Calculated properties

Task: estimate the r2SCAN+rVV10 on r2SCAN geometries result for one impact of a neutral 5 eV F atom on p(2×2) asymmetric-dimer model of clean Si(100) (normal incidence, impact parameter 1.79 Å to a topmost Si and 0.84 Å to a second Si 1.4 Å below the top, T = 0 K) (remark: not checked against measurements; one trajectory, not a mean; too near zero to tell its sign).
Answer: permanent energy change from the F impact (relaxed slab with the F and any ejected species at rest, vs. untouched slab and free projectile) -0.73 eV